| compound | system | theory | remark | result |
|---|---|---|---|---|
| the reaction MoCp(CO)2(NO)* → Mo(CO)2(NO)* + (Cp)* on Mo(110) precovered with 1.7 (Cp) per nm² | 1.75 nm² cell | harmonic transition-state theory on rev-vdW-DF2 | this method missed its lab check on clean surfaces' barriers; an adsorbed state may be short-lived; it may split as it lands; the barrier may be too high, as the path starts above the reactants' lowest state; may be too fast, as any rise to the separated fragments isn't counted | log10 of the forward rate constant in s⁻¹ (200 °C) -17.0; log10 of the forward rate constant in s⁻¹ (300 °C) -11.7; log10 of the forward rate constant in s⁻¹ (400 °C) -7.9 |
| *CH3NHCH2 → *CH3NHCH + *H over Ru(0001) | - | harmonic transition-state theory on optB88-vdW//rev-vdW-DF2 | the same calculation in rev-vdW-DF2 missed its lab check on barriers | log10 of the forward rate constant in s⁻¹ (200 °C) 10.0; log10 of the forward rate constant in s⁻¹ (300 °C) 10.6; log10 of the forward rate constant in s⁻¹ (400 °C) 11.0; log10 of the backward rate constant in s⁻¹ (300 °C, per site at unit coverages) 8.0 |